Calculated properties

Q: What does N12 give for FePt2Ag (space group P4/mmm)?
A: The density of states within about 0.2 eV of the Fermi energy is 0.688 states/eV per atom, the Fermi-surface average of v_F is 4.861 10⁵ m/s, the spin polarization near E_F is -37.32 %, the maximum site-projected spin moment is 2.783 μ_B, the magnetocrystalline anisotropy per atom (positive favours an easy axis over an easy plane) is 0.828 meV atom⁻¹ and the magneto-crystalline anisotropy energy (MAE) per volume (positive values favour an easy axis) is 9.033 MJ/m³.

Q: What does r2SCAN+SOC give for ordered InP₀.₈As₀.₂ (space group R3̄m, #166) (remark: doubtful)?
A: The density of states within about 0.2 eV of the Fermi energy is 0.444 states/eV per atom.

Q: What does PBEsol give for YSc₂Pd₃ (space group P4/mmm, #123) (at 5 GPa)?
A: The density of states within about 0.2 eV of the Fermi energy is 0.664 states/eV per atom.

Task: estimate the PBEsol result for V₄Mn (space group I4/m, #87).
Answer: density of states within about 0.2 eV of the Fermi energy 1.064 states/eV per atom, Hill shear modulus 61.00 GPa, VRH-averaged elastic modulus E 167.5 GPa, C11 307.4 GPa, C12 188.9 GPa and C13 156.5 GPa

Q: What does MS2 give for HfAuCuIn (space group F4̄3m, #216)?
A: The density of states within about 0.2 eV of the Fermi energy is 0.335 states/eV per atom.

Q: What does r2SCAN give for RuZn₇ (space group Fm3̄m, #225) (uniaxial [001] strain of +2%)?
A: The density of states within about 0.2 eV of the Fermi energy is 0.468 states/eV per atom and the uniaxial stress (tension positive) is 2.067 GPa.

Q: What does r2SCAN give for Pt7In (space group Fm-3m) (remark: doubtful)?
A: The density of states within about 0.2 eV of the Fermi energy is 1.053 states/eV per atom.

Task: estimate the AM05 result for hcp elemental iron (space group P6₃/mmc, #194) (+2.4% [112̄0]/[11̄00] shear strain).
Answer: density of states within about 0.2 eV of the Fermi energy 1.183 states/eV per atom and Fermi-surface average of v_F 3.661 10⁵ m/s

Task: estimate the vdW-DF2 result for TiIrCoCu (space group F4̄3m, #216).
Answer: density of states within about 0.2 eV of the Fermi energy 1.131 states/eV per atom, Fermi-surface average of v_F 2.153 10⁵ m/s and maximum site-projected spin moment 0.493 μ_B

Q: What does mBEEF give for molybdenum(III) sulfide (Mo₂S₃) (space group P2₁/m, #11)?
A: The density of states within about 0.2 eV of the Fermi energy is 0.396 states/eV per atom.

Q: What does PBEsol give for Mg₄RuCu₃ (space group P4/mmm, #123) (using the Mg₄RuAg₃ cell parameters)?
A: The density of states within about 0.2 eV of the Fermi energy is 0.640 states/eV per atom.

Task: estimate the vdW-DF-C09 result for PdNS₂F₆ (space group Cmmm, #65).
Answer: density of states within about 0.2 eV of the Fermi energy 0.343 states/eV per atom

Task: estimate the TM result for IrSn₂ (space group C2/m, #12).
Answer: density of states within about 0.2 eV of the Fermi energy 0.420 states/eV per atom

Task: estimate the LDA (VWN) result for Au₄AgSb (space group Cmmm, #65).
Answer: density of states within about 0.2 eV of the Fermi energy 0.312 states/eV per atom

Q: What does PBEsol give for Hf₆CoS₂ (space group P6̄2m, #189)?
A: The density of states within about 0.2 eV of the Fermi energy is 0.540 states/eV per atom, the Hill shear modulus is 77.49 GPa, the VRH-averaged elastic modulus E is 198.3 GPa, the C11 is 237.7 GPa, the C12 is 91.82 GPa and the C13 is 114.2 GPa.

Q: What does N12 give for Mn₂Fe₃Co₂Ni₃ (space group P4/mmm, #123)?
A: The density of states within about 0.2 eV of the Fermi energy is 1.081 states/eV per atom, the spin polarization near E_F is 7.81 % and the maximum site-projected spin moment is 2.255 μ_B.